With LDA, we obtain for Pb2ZrTiO6 (P4mm) an E − E(Amm2) of -10.93 meV/atom.
With MACE-MPA-0 (machine-learned potential), we obtain for KNbO3 (P4mm) an E − E(Amm2) of 1.61 meV/atom.
With RPBE, we obtain for cubic perovskite BaTiO3 (remark: doubtful: it includes the strain energy of another functional's geometry) an E − E(Amm2) of 15.09 meV/atom.
With rigid-ion Morse (force field), we obtain for BaSrZr2O6 (Cmmm) (remark: doubtful) an E − E(Amm2) of 0.29 meV/atom.